First-principles data

crystal	system	theory	remark	Δ_rE for separately adsorbed species [eV]
the reaction C6H6* + O* → cyclo[CCHCHCHCHCH]* + OH* on Ir(100)	-	RPBE//rev-vdW-DF2	not checked against measurements	0.64
the reaction HN(CH3)2* → N(CH3)2* + H* on Al/Ru-terminated RuAl(110)	-	r²SCAN+rVV10//rev-vdW-DF2	not checked against measurements; the slab's lower magnetic state isn't used	-0.08
CCCHCHO* → CCCHCO* + H* on Rh(100)	-	r²SCAN+rVV10//rev-vdW-DF2	not checked against measurements	-0.02
reaction Ni(dmap)2* → Ni(CH3N(CH3)CH2C(CH3)O)(dmap)* + H* on Al-terminated Ni2Al3(10-11)	dmap: 1-dimethylamino-2-propoxide	optB88-vdW//rev-vdW-DF2	this method puts whole depositions too far uphill; a bond is so stretched that an adsorbate may be little more than its pieces	0.17
CH3(a) → CH2(a) + H(a) on CoSi2(110)-Co/Si	-	optB88-vdW//rev-vdW-DF2	not checked against measurements	-0.01
reaction Ru(C2H5)Cp(CO)2* + O* → Ru(C2H5)(CO)2* + cyclo[CH(O)CHCHCHCH]* on Ru(10-11)	-	RPBE//rev-vdW-DF2	this method puts whole depositions too far uphill	-0.25